First-principles data

GGA-PBEsol run on Au migration along the Σ9 (221)[11̄0] symmetrical tilt grain boundary in fcc Cu (remark: the same calculation in r2SCAN missed its lab check) finished: Au_Cu–V_Cu pair migration barrier along [114̄] = 0.93 eV, activation energy for migration of the Au interstitial or interstitialcy along [114̄] = 0.87 eV